Computed values

CH$_{3}$O adsorbed on Ru(10$\bar{1}$5) in the presence of 1.8 preadsorbed ethylbenzene molecules per nm², 1.69 nm² cell, PhEt: ethylbenzene by r2SCAN+rVV10//rev-vdW-DF2 (remark: the same calculation in rev-vdW-DF2 missed its lab check on clean surfaces; the clean surface's cell may differ in width) → ΔΔE_ads vs. clean surface (positive = weaker binding) 0.12 eV